DFT results

Compound & Space group & Case & Functional & Remark & Result \\
\hline
Zr$_5$Te$_4$ & I4/m, #87 & Si in dilute solid solution & r²SCAN & it replaces Te; with a chemical potential of -2.06 eV for the replaced atom & solution energy relative to the elemental solute -0.57 eV \\
B20 FeGe & - & P in dilute solid solution & r²SCAN & it replaces Ge; with a chemical potential of 0.0 eV for the replaced atom & solution energy relative to the elemental solute -0.43 eV \\
NiSi & Pmmn, #59 & Ga in dilute solid solution & r²SCAN & it replaces Si; with a chemical potential of -0.16 eV for the replaced atom & solution energy relative to the elemental solute -0.09 eV \\
alpha-Al & - & Sr in dilute solid solution & r²SCAN & it replaces Al & solution energy relative to the elemental solute 1.75 eV; dissolution enthalpy under solute-saturated conditions 3.05 eV; solute-induced volume change 25.7 Å³ per solute atom; maximum binding energy between the solute and a neighbouring vacancy 0.66 eV \\
V$_5$Ge$_3$ & I4/mcm, #140 & dilute boron substitutional on germanium (B$_{Ge}$) & r²SCAN & with a chemical potential of -0.61 eV for the replaced atom & solution energy relative to the elemental solute -0.81 eV \\
In$_8$SbAs$_7$ & F-43m, #216 & Cu in dilute solid solution & r2SCAN+rVV10 & it replaces In; with a chemical potential of -0.4 eV for the replaced atom & solution energy relative to the elemental solute 1.29 eV \\
Ni$_3$Sn$_4$ & C2/m, #12 & W in dilute solid solution & r²SCAN & it replaces Ni; with a chemical potential of -0.42 eV for the replaced atom & solution energy relative to the elemental solute 1.96 eV \\
SrAg4Sb2 & R-3m & dilute Sn solute & r²SCAN & it replaces Sb; with a chemical potential of 0.0 eV for the replaced atom & solution energy relative to the elemental solute 0.45 eV \\
cubic TaC & - & As in dilute solid solution & r²SCAN & it replaces C; with a chemical potential of -0.36 eV for the replaced atom & solution energy relative to the elemental solute 3.37 eV \\
CaZnGe & P6$_3$/mmc, #194 & Nb in dilute solid solution & r²SCAN & it replaces Ca; with a chemical potential of -1.78 eV for the replaced atom & solution energy relative to the elemental solute 1.18 eV \\
Chevrel-phase BaMo$_6$S$_8$ & - & Pd in dilute solid solution & r²SCAN & it replaces Mo; with a chemical potential of -0.27 eV for the replaced atom & solution energy relative to the elemental solute 1.11 eV \\
antiperovskite Mn3SnN & Pm-3m & dilute Cu solute & r²SCAN & it replaces Sn; with a chemical potential of -0.14 eV for the replaced atom & solution energy relative to the elemental solute 0.45 eV \\